DFT results

We ran RPBE-D3//r²SCAN+rVV10 on C2H4 adsorbed on hydroxylated wurtzite ZnO(10-10), with 3.0 terminal OH, 3.0 bridging OH and 3.0 H2O per nm² (0.75 intact molecules per nm²) (remark: not checked against measurements) and found that its adsorption energy, negative when adsorption is favourable is -0.35 eV. When RuO4 adsorbed on Ru(0001) bearing a monolayer H overlayer in fcc hollows (0.99 intact molecules per nm²) is calculated with RPA@PBEsol//r²SCAN+rVV10 (remark: not checked against measurements; at best metastable, as a reacted form is lower in r2SCAN+rVV10), the adsorption energy, negative when adsorption is favourable is -0.39 eV. We ran RPA+rSE@PBEsol//r²SCAN+rVV10 on SiH4 adsorbed on hydroxylated β-Ga2O3(010), with 5.8 terminal OH and 5.8 bridging OH per nm² (coverage 0.73 per nm², intact) (remark: not checked against measurements) and found that its adsorption energy, negative when adsorption is favourable is -0.32 eV. We ran RPBE//rev-vdW-DF2 on BH2F adsorbed on the Mo(321) surface (remark: the same calculation in rev-vdW-DF2 missed its lab check) and found that its surface binding energy of the adsorbate, Eb (negative if bound) is -1.39 eV and its ΔEf (vs. BH3(g), HF(g), H2(g)) is -2.70 eV. We ran RPBE-D3//r²SCAN+rVV10 on benzotriazole adsorbed on amorphous Al2O3 with 7.2 OH per nm² (0.90 intact molecules per nm²) (remark: not checked against measurements; one small patch, and a learned potential made the glass; the surface is metastable, as it has a lower form) and found that its adsorption energy, negative when adsorption is favourable is -1.32 eV. When SiMe3(OEt) adsorbed on bare monoclinic WO3(001) (0.92 intact molecules per nm²) is calculated with rev-vdW-DF2//r²SCAN+rVV10 (remark: not checked against measurements; at best metastable, as a reacted form is lower in r2SCAN+rVV10), the adsorption energy, negative when adsorption is favourable is -0.63 eV. We ran r²SCAN+rVV10 on AlMe3 adsorbed on 4H-SiC(0001), with one OH on each top Si atom (1.02 intact molecules per nm²) (remark: not checked against measurements; an idealized termination; counts from the monomer, though the vapour can be largely dimers) and found that its adsorption energy, negative when adsorption is favourable is -0.83 eV. We ran rev-vdW-DF2//r²SCAN+rVV10 on HNEtMe adsorbed on amorphous SiO2 with 4.1 OH per nm² (0.69 intact molecules per nm²) (remark: the same calculation in r2SCAN+rVV10 missed its lab check; one small patch, and a learned potential made the glass; the surface is metastable, as it has a lower form; at best metastable, as a reacted form is lower in r2SCAN+rVV10) and found that its adsorption energy, negative when adsorption is favourable is -1.05 eV. When XeF2 on rutile TiO2(110) with a chlorinated surface of 2.6 terminal and 2.6 bridging Cl per nm² (0.87 intact molecules per nm²) is calculated with HSE06-D3//r²SCAN+rVV10 (remark: not checked against measurements; depends on the slab's thickness; at best metastable, as a reacted form is lower in r2SCAN+rVV10), the adsorption energy, negative when adsorption is favourable is -1.10 eV. We ran rev-vdW-DF2//r²SCAN+rVV10 on SiMe3(OEt) adsorbed on bare Cu2O(111) (coverage 0.81 per nm², intact) (remark: not checked against measurements) and found that its adsorption energy, negative when adsorption is favourable is -1.05 eV. We ran rev-vdW-DF2 on HCl adsorbed on bare Pt(111) (coverage 0.94 per nm², intact) (remark: the same calculation in r2SCAN+rVV10 missed its lab check; at best metastable, as a reacted form is lower in r2SCAN+rVV10) and found that its adsorption energy, negative when adsorption is favourable is -0.26 eV. We ran RPBE-D3//r²SCAN+rVV10 on HF adsorbed on bare Si0.5Ge0.5(100), with buckled dimers (p(2×2)) (coverage 0.82 per nm², intact) (remark: the same calculation in r2SCAN+rVV10 missed its lab check; one random arrangement of the alloy) and found that its adsorption energy, negative when adsorption is favourable is -0.17 eV.